Calculations on Ag$_{2}$MgSiS$_{4}$ (Pc) with DD-r2SCANH with spin-orbit coupling yield a calculated band-gap energy of 3.73 eV.
With HSE06, we obtain for Cu$_{2}$BeGeTe$_{4}$ (I-4) a calculated band-gap energy of 0.66 eV.